formula	symmetry	system	theory	result	observed
Ba2MgCdZn2Se6	C2/m	-0.8% biaxial strain in the (010) plane	r2SCAN	lowest zone-centre optic mode frequency (negative when imaginary) 41.55 cm⁻¹; ⟨ε_∞⟩ 6.073; orientationally averaged refractive index in the long-wavelength limit 2.464	-
titanium rhenium silicide TiReSi	P-62m	-	BLYP	calculated energy band gap 0.00 eV	-
platinum	I4/mmm	-	rev-vdW-DF2	average DOS within approximately ±0.2 eV of the Fermi level 1.144 states/eV per atom; avg. Fermi velocity v_F 6.465 10⁵ m/s	-
In3Al3P2Sb4	P3m1	at 1.5 GPa	PET-OMAD-S (machine-learned potential)	lowest zone-centre optic mode frequency (negative when imaginary) 26.28 cm⁻¹	-
mercury selenide	Pnma	-1.5% biaxial strain in the (100) plane	r2SCANh	calculated energy band gap 0.84 eV	unstrained HgSe (F-43m): band gap = 0.0 eV (zero-gap material)
GaB2P3	P3m1	-	vdW-DF3-opt2	ΔH_f -0.20 eV per atom	-
CuNi2AuN	P4/mmm	-	SG4	mean atomic volume 11.0 A^3/atom	-
Al3GaP2Sb2	C2	-	PBEsol	incompressibility 68 GPa	-
In4Se5S	Cm	+2.4% uniaxial strain along [010], other dimensions held	r2SCAN+D3(BJ)	calculated lowest direct bandgap 0.959 eV	-
hafnium niobium nitride Hf3NbN4	P-6m2	-	PBEsol	average DOS within approximately ±0.2 eV of the Fermi level 0.350 states/eV per atom; G_Hill 168.1 GPa; Hill Young's modulus E_H 423.2 GPa; C11 545.2 GPa; C12 158.1 GPa; C13 165.9 GPa	-
Be2Zn2TeSe3	Pm	+2% biaxial strain in the (100) plane	PET-MAD-S 1.6 (machine-learned potential)	strain-induced change in total energy 7.109 meV per atom; average in-plane stress (tensile positive) 2.598 GPa	-
CuSnBi intermetallic	F-43m	at 3 GPa	PBEsol+D3(BJ)	mean atomic volume 21.9 A^3/atom	-